DFT-LDA predicts that a (111)-oriented film of Cu (~10 Å thick, outermost Cu replaced by Sb) has a work function of 3.39 eV.

r²SCAN+D4 predicts that the (001) surface of SrSi2 (space group P4332) (8.1 Å film) has a work function of 3.60 eV.

r²SCAN+rVV10 predicts that the (100) surface of BaMgSi (space group P4/nmm) (11.5 Å film) has a work function of 2.94 eV.

DFT (PBEsol) predicts that a (0001) slab of LuAl3 intermetallic (space group P63/mmc, #194) (9.2-Å-thick slab) has a work function of 4.08 eV.

PBE+D3(BJ) predicts that an ultrathin sheet of CoSO (space group P3m1, #156) (3 ML) (remark: doubtful) has a work function of 5.51 eV.

DFT (PBE) gives a (100) slab of Ni3Fe intermetallic (space group I4/mmm, #139) (7.1-Å-thick slab) a work function of 4.66 eV.

r2SCAN meta-GGA gives a (10-10) slab of scandium niobium indium carbide ScNbInC (space group P63mc, #186) (14.1-Å-thick slab) a work function of 3.43 eV.

DFT (PBEsol) predicts that an ultrathin sheet of ordered ZrSTe0.5Se0.5 has a work function of 5.04 eV.

DFT (PBE) gives a (001) slab of TaW2 intermetallic (space group Fmmm, #69) (6.8-Å-thick slab) a work function of 4.86 eV.

r2SCAN meta-GGA predicts that an ultrathin sheet of ordered Sn0.75Ge0.25Te0.75S0.25Se (remark: doubtful) has a work function of 5.07 eV.

DFT-LDA predicts that a (010) slab of MnFe3 intermetallic (space group C2/m, #12) (4.8-Å-thick slab) (remark: doubtful) has a work function of 4.86 eV.

DFT (PBE) gives the (001) surface of HfMoSi (space group Pnma) (8.2 Å film) a work function of 4.27 eV.

DFT (PBEsol) gives a (10-10)-oriented film of Sc2Al intermetallic (thickness t ≈ 13 Å) a work function of 3.72 eV.

DFT (PBE) gives a (110) slab of Ti2HfCN2 (space group I4/mmm, #139) (6.6-Å-thick slab) a work function of 3.02 eV.

DFT (PBE) predicts that the (010) surface of HfZrTiN3 (space group Imm2) (6.7 Å film) has a work function of 2.44 eV.

DFT (PBEsol) gives a (10-10)-oriented film of magnesium platinum silicide Mg2PtSi (around 7 Å in thickness, indices relative to the ordered structure's axes, outermost Mg exchanged for Ag) a work function of 4.49 eV.

r2SCAN meta-GGA gives a (11-20) slab of MnCo intermetallic (space group P-6m2, #187) (7.3-Å-thick slab) (remark: doubtful) a work function of 4.44 eV.

DFT (PBE) predicts that a (001) slab of Al2Cu intermetallic (space group Immm, #71) (8.3-Å-thick slab) has a work function of 4.13 eV.

DFT (PBEsol) predicts that a (100) slab of ordered PdGe0.5Si0.5 (space group P21, #4) (9.9-Å-thick slab) has a work function of 4.60 eV.

DFT (PBE) predicts that a (001) slab of ordered CoGe0.5Si0.5 (space group P21, #4) (9.0-Å-thick slab) has a work function of 4.42 eV.

PBE+rVV10L gives a (001) slab of Ti2Ag intermetallic (space group I4/mmm, #139) (17.8-Å-thick slab) a work function of 4.16 eV.

r²SCAN+rVV10 predicts that an ultrathin sheet of zirconium tantalum selenide Zr3TaSe8 (space group P2/m, #10) (2 ML) has a work function of 5.17 eV.

PBE+D3(BJ) predicts that a sheet of Hg2PBr (space group R3m) (2 layers) (remark: doubtful) has a work function of 5.23 eV.

r2SCAN meta-GGA predicts that a (11-20) slab of lanthanum nickel tin hydride LaNiSnH2 (space group P63/mmc, #194) (6.7-Å-thick slab) has a work function of 3.80 eV.